| formula | case | functional | remark | log10 of the equilibrium fractional coverage by the intact molecule, ignoring reactions (250 °C) |
|---|---|---|---|---|
| amorphous Ta2O5 with 4.7 OH/nm² | tricarbonyl(trimethylenemethane)ruthenium adsorbed on a full inhibitor layer of (dimethylamino)trimethylsilane (bound by SiMe3(NMe2) + H* → SiC3H9* + C2H7N; 3.9 per nm²), 1.27 nm² cell, gas at 10 Pa | transition-state theory on rev-vdW-DF2//r2SCAN+rVV10 | not checked against measurements; one patch of a glass that a learned potential made; the slab has a lower form; with estimated vibrations | -9.8 |
| clean Ru(0001) surface | NH3 adsorbed on a full inhibitor layer of acetylacetone (enol) (bound by Hacac → C5H7O2* + ½ H2; 2.5 per nm²), 1.57 nm² cell, gas at 10 Pa | transition-state theory on rev-vdW-DF2//r2SCAN+rVV10 | r2SCAN+rVV10 missed its lab check on layers' densities and losses | -7.3 |
| clean Cu(111) surface | Hf(NO3)4 adsorbed on a full inhibitor layer of acetic acid (bound by AcOH → C2H3O2* + ½ H2; 6.7 per nm²), 1.48 nm² cell, gas at 10 Pa | transition-state theory on r2SCAN+rVV10 | not checked against measurements; the adsorbed precursor has a lower state, perhaps behind a barrier; with estimated vibrations | -8.6 |
| amorphous Al2O3 with 7.2 F per nm² | MoOCl4 adsorbed, 1.11 nm² cell, gas at 10 Pa | transition-state theory on rev-vdW-DF2//r2SCAN+rVV10 | not checked against measurements; includes a rearrangement of the surface; one patch of a glass that a learned potential made; the slab has a lower form | -3.8 |
| bare TiN(100) | bis(cyclopentadienyl)dihydridomolybdenum adsorbed on a full inhibitor layer of aniline (bound by aniline → C6H6N* + ½ H2; 4.5 per nm²), less one molecule per cell,, 1.78 nm² cell, gas at 10 Pa | transition-state theory on optB88-vdW//r2SCAN+rVV10 | not checked against measurements; with estimated vibrations | -7.1 |
| hydroxylated monoclinic ZrO2(-111) facet bearing 4.5 bridging OH groups per square nanometer | tetrakis(dimethylamido)hafnium adsorbed on a full inhibitor layer of ethanol (bound by EtOH + OH* → C2H5O* + H2O; 4.5 per nm²), 1.33 nm² cell, gas at 10 Pa | transition-state theory on optB88-vdW//r2SCAN+rVV10 | not checked against measurements; with estimated vibrations | -8.0 |
| bare NiSi(010), in the setting Pnma, whose b is the shortest axis | tricarbonyl(trimethylenemethane)ruthenium adsorbed, 1.13 nm² cell, gas at 10 Pa | transition-state theory on r2SCAN+rVV10 | not checked against measurements; a lower, reacted state exists; the adsorbed molecule has a nearly broken bond; the slab has a lower form | 0.0 |
| amorphous MoO3 with 4.1 × 10¹⁴ OH/cm² (model of Mo native oxide) | H2O adsorbed on a full inhibitor layer of (dimethylamino)trimethylsilane (bound by SiMe3(NMe2) + H* → SiC3H9* + C2H7N; 2.7 per nm²), 1.46 nm² cell, gas at 10 Pa | transition-state theory on r2SCAN+rVV10 | this method missed its lab check on layers' densities and losses; one patch of a glass that a learned potential made | -7.8 |
| clean W(110) surface | (cyclopentadienyl)tris(dimethylamido)hafnium adsorbed on a full inhibitor layer of butanethiol (bound by BuSH → C4H9* + S* + ½ H2; 2.7 per nm²), less one molecule per cell,, 1.48 nm² cell, gas at 10 Pa | transition-state theory on rev-vdW-DF2//r2SCAN+rVV10 | not checked against measurements; with estimated vibrations | -8.4 |
| amorphous HfO2 with 6.7 OH per nm² | acetic acid adsorbed, 1.19 nm² cell, gas at 10 Pa | transition-state theory on rev-vdW-DF2//r2SCAN+rVV10 | not checked against measurements; one patch of a glass that a learned potential made | -2.8 |
| clean Mo(110) surface | diethylzinc adsorbed on a full inhibitor layer of aniline (bound by aniline → C6H6N* + ½ H2; 2.6 per nm²), less one molecule per cell,, 1.54 nm² cell, gas at 10 Pa | transition-state theory on rev-vdW-DF2//r2SCAN+rVV10 | not checked against measurements; with estimated vibrations | 0.0 |
| amorphous-like RuO2 layer on Ru(0001) with 3.8 surface OH per nm² (modelling Ru's native oxide) | acetic acid adsorbed, 1.57 nm² cell, gas at 10 Pa | transition-state theory on optB88-vdW//r2SCAN+rVV10 | not checked against measurements; its electronic state is in doubt; one patch of a glass that a learned potential made | -1.0 |